We ran PBEsol on Al2O6ScY (P21/c) (at 5 GPa) and found that its longest O–X distance (X = first-shell neighbor) is 1.865 angstrom and its relative volume change is -3.187 %. We ran r²SCAN on F18MnNa6V2 (P1) and found that its net magnetization is 0.18 Bohr magnetons per atom. We ran MACE-MPA-0 (machine-learned potential) on GeO6Pb2 (C222) and found that its cell volume per atom is 23.6 Å³ per atom. We ran PBEsol on rutile NiF2 (P42/mnm) (+1.2% biaxial strain in the (001) plane) and found that its highest spin magnetic moment among all atomic sites is 1.615 μ_B, its energy difference ΔE with respect to the unstrained lattice is 1.358 meV per atom and its average in-plane stress (tensile positive) is 1.990 GPa. Measurements on unstrained NiF2 (rutile, P42/mnm) find an ordered moment of 2 μB (for Ni). We ran MACE-MPA-0 (machine-learned potential) on Al2Ga3InN6 (P3m1) and found that its wavenumber of the lowest-lying optical phonon at the Brillouin zone centre (negative if imaginary) is 63.32 cm-1. When MoO4W (P-6m2) is calculated with mBJ, the directionally averaged hole effective mass (harmonic mean) is 0.669 m_0. We ran PBE on Y3MnCo (Pnnm) and found that its net magnetization is 0.42 Bohr magnetons per atom. When Ge2Si6TaTi2V (C2) (-1% uniaxial strain along [010]) is calculated with PET-OMat-S (machine-learned potential), the energy difference ΔE with respect to the unstrained lattice is 1.143 meV per atom and the uniaxial stress (+ tensile, − compressive) is -2.564 GPa. When Al2HfMgO6 (P4/mmm) is calculated with rev-vdW-DF2, the directionally averaged hole effective mass (harmonic mean) is 1.796 m_0. When Mg3Cd4HgSe8 (Pm) is calculated with WC (remark: doubtful: it includes the strain energy of another functional's geometry), the ΔE_f is -0.75 eV/atom. We ran PBEsol on Al3P2As (P3m1) (+1% uniaxial strain along [0001]) and found that its energy difference ΔE with respect to the unstrained lattice is 0.886 meV per atom and its uniaxial stress (+ tensile, − compressive) is 1.383 GPa. When Ge3N8Si3 (Cc) is calculated with PBEsol, the cell volume per atom is 11.4 Å³ per atom. We ran HSE06+D3(BJ) on HgNPSi (P3m1) (+1.5% uniaxial strain along [11-20], other dimensions held) and found that its calculated VBM–CBM gap is 0.88 eV. We ran HSE06@PBE on Hf2O6PbSr (Amm2) and found that its calculated VBM–CBM gap is 4.64 eV. When Ge5HfN8 (R-3m) is calculated with rev-vdW-DF2, the cell volume per atom is 11.0 Å³ per atom. We ran SevenNet-l3i5 (machine-learned potential) on Al7CoTi4 (Imm2) (-4.5% biaxial strain in the (001) plane) and found that its energy difference ΔE with respect to the unstrained lattice is 29.63 meV per atom and its average in-plane stress (tensile positive) is -7.820 GPa. We ran PW91 on O6Si2Sn (C222) (at 4 GPa) and found that its m_e* is 0.64 m_0. When CuPSr (P63/mmc) is calculated with vdW-DF2, the cell volume per atom is 22.6 Å³ per atom. When ScCu2GaO4 (P-3m1) (+3% biaxial strain in the (0001) plane, other dimensions held) is calculated with HSE06, the calculated E_g (direct) is 2.965 eV. When τ-boride B6Co21Ta2 is calculated with LDA, the average DOS within approximately ±0.4 eV of the Fermi level is 1.130 states/eV per atom, the DOS spin polarization near E_F is -31.75 % and the highest spin magnetic moment among all atomic sites is 1.469 μ_B. When SnSiO4 (Cmmm) (-0.75% biaxial strain in the (010) plane) is calculated with PBEsol (remark: without LO-TO splitting), the maximum zone-center phonon frequency (no LO-TO splitting) is 844 cm-1. When CuPt-ordered AsGa2P is calculated with PBEsol, the ΔE_f is -0.34 eV/atom. When CaF4Sr (R-3m) is calculated with PW91, the ΔE_f is -3.95 eV/atom. We ran PBE on MoO5Pb2 (C2/m) (+1% uniaxial strain along [010]) (remark: doubtful) and found that its m_e* is 1.12 m_0.